When orthorhombic Ti₆MoCo₅ (space group Cmmm, orthorhombic) is calculated with MACE-MPA-0 (machine-learned potential), the lowest Γ-point phonon frequency excluding acoustic modes (imaginary reported as negative) is 121.7 cm^-1.
When tetragonal NbV₅W₄ (space group P4/mmm, tetragonal) is calculated with DFT-PBEsol, the lowest Γ-point phonon frequency excluding acoustic modes (imaginary reported as negative) is 37.32 cm^-1.
We ran EAM (force field) on PtCu2Al (space group F-43m) and found that its lowest Γ-point phonon frequency excluding acoustic modes (imaginary reported as negative) is 140.4 cm^-1.
We ran MEAM (force field) on tetragonal FePd₃ (space group I4/mmm, tetragonal) and found that its lowest Γ-point phonon frequency excluding acoustic modes (imaginary reported as negative) is 127.4 cm^-1.
We ran EAM (force field) on μ-Ta₆Co₇ and found that its lowest Γ-point phonon frequency excluding acoustic modes (imaginary reported as negative) is 50.85 cm^-1.
We ran DFT-PBEsol on YMnC2 (space group P63/mmc) and found that its lowest Γ-point phonon frequency excluding acoustic modes (imaginary reported as negative) is 145.5 cm^-1.
When LiMoOsAl (space group F-43m) is calculated with MACE-MPA-0 (machine-learned potential), the lowest Γ-point phonon frequency excluding acoustic modes (imaginary reported as negative) is 142.2 cm^-1.
When tetragonal HfTaNb (space group I4mm, tetragonal) is calculated with PET-MAD-S 1.6 (machine-learned potential), the lowest Γ-point phonon frequency excluding acoustic modes (imaginary reported as negative) is 111.5 cm^-1.
We ran EAM (force field) on tetragonal CoNiCu (space group P4mm, tetragonal) and found that its lowest Γ-point phonon frequency excluding acoustic modes (imaginary reported as negative) is 99.47 cm^-1.
We ran SevenNet-l3i5 (machine-learned potential) on hexagonal La₂RhPtP₂ (space group P6̄m2, hexagonal) and found that its lowest Γ-point phonon frequency excluding acoustic modes (imaginary reported as negative) is 55.44 cm^-1.
When Zr4CoPd (space group P4/mcc) is calculated with EAM (force field), the lowest Γ-point phonon frequency excluding acoustic modes (imaginary reported as negative) is 73.76 cm^-1.
When monoclinic Au₂Ag₁₂In₅ (space group C2/m, monoclinic) is calculated with PET-OMat-S (machine-learned potential), the lowest Γ-point phonon frequency excluding acoustic modes (imaginary reported as negative) is 23.74 cm^-1.
We ran DFT-PBEsol on orthorhombic ScNb₂B₄ (space group Immm, orthorhombic) and found that its lowest Γ-point phonon frequency excluding acoustic modes (imaginary reported as negative) is 192.7 cm^-1.
We ran SevenNet-l3i5 (machine-learned potential) on monoclinic Y₃Cu₄Zn₂ (space group C2/m, monoclinic) and found that its lowest Γ-point phonon frequency excluding acoustic modes (imaginary reported as negative) is 44.62 cm^-1.
We ran SevenNet-l3i5 (machine-learned potential) on Au3Sn4 (space group C2/m) and found that its lowest Γ-point phonon frequency excluding acoustic modes (imaginary reported as negative) is 15.67 cm^-1.
We ran MACE-MPA-0 (machine-learned potential) on rhombohedral CaYSeS (space group R3m, rhombohedral) and found that its lowest Γ-point phonon frequency excluding acoustic modes (imaginary reported as negative) is 130.4 cm^-1.
We ran PET-OMAD-S (machine-learned potential) on trigonal MgZn₃Se₃Te (space group P3m1, trigonal) and found that its lowest Γ-point phonon frequency excluding acoustic modes (imaginary reported as negative) is 36.65 cm^-1.
When tetragonal BaSr₂Sc₂O₆ (space group I4/mmm, tetragonal) is calculated with rigid-ion Morse (force field), the lowest Γ-point phonon frequency excluding acoustic modes (imaginary reported as negative) is 59.22 cm^-1.
When Ca2VO4 (space group Pbam) is calculated with DFT-PBEsol, the lowest Γ-point phonon frequency excluding acoustic modes (imaginary reported as negative) is -134.9 cm^-1.
When orthorhombic Ta₅Rh (space group Cmmm, orthorhombic) is calculated with DFT-PBEsol, the lowest Γ-point phonon frequency excluding acoustic modes (imaginary reported as negative) is 99.45 cm^-1.
We ran DFT-PBEsol on Y3Pt2Ni (space group P21/m) and found that its lowest Γ-point phonon frequency excluding acoustic modes (imaginary reported as negative) is 51.54 cm^-1.
When tetragonal Rb₃O₄F (space group I4/mmm, tetragonal) is calculated with SevenNet-l3i5 (machine-learned potential), the lowest Γ-point phonon frequency excluding acoustic modes (imaginary reported as negative) is 40.66 cm^-1.
We ran SevenNet-l3i5 (machine-learned potential) on tetragonal Fe₄Ge (space group I4/m, tetragonal) (remark: doubtful: it relaxed to a cell whose proportions differ from the given one's by over 8%) and found that its lowest Γ-point phonon frequency excluding acoustic modes (imaginary reported as negative) is 123.6 cm^-1.
We ran DFT-PBEsol on tetragonal ZrTiSn (space group I4/mmm, tetragonal) and found that its lowest Γ-point phonon frequency excluding acoustic modes (imaginary reported as negative) is 87.18 cm^-1.
We ran SevenNet-0 (machine-learned potential) on tetragonal MgLaYAg (space group P4mm, tetragonal) and found that its lowest Γ-point phonon frequency excluding acoustic modes (imaginary reported as negative) is 49.01 cm^-1.
We ran MACE-MPA-0+D3(BJ) (machine-learned potential) on trigonal SrCa₂O₃ (space group P3̄m1, trigonal) and found that its lowest Γ-point phonon frequency excluding acoustic modes (imaginary reported as negative) is 121.0 cm^-1.
We ran SevenNet-0 (machine-learned potential) on cubic La₂NiGa₆ (space group Fm3̄m, cubic) and found that its lowest Γ-point phonon frequency excluding acoustic modes (imaginary reported as negative) is 53.93 cm^-1.
When tetragonal Cu₈Se (space group I4/mmm, tetragonal) is calculated with DFT-PBEsol, the lowest Γ-point phonon frequency excluding acoustic modes (imaginary reported as negative) is 101.0 cm^-1.
When CuIn2AsS2 (space group I-4m2) is calculated with DFT-PBEsol, the lowest Γ-point phonon frequency excluding acoustic modes (imaginary reported as negative) is 44.11 cm^-1.
We ran PET-OMat-S (machine-learned potential) on Al5P3As2 (space group Cm) and found that its lowest Γ-point phonon frequency excluding acoustic modes (imaginary reported as negative) is 85.96 cm^-1.
We ran PET-OMat-S (machine-learned potential) on rhombohedral Ti₂FeCoSb₂ (space group R3m, rhombohedral) and found that its lowest Γ-point phonon frequency excluding acoustic modes (imaginary reported as negative) is 111.0 cm^-1.
We ran PET-OMAD-S (machine-learned potential) on orthorhombic Sc₂InN (space group Cmcm, orthorhombic) and found that its lowest Γ-point phonon frequency excluding acoustic modes (imaginary reported as negative) is 47.01 cm^-1.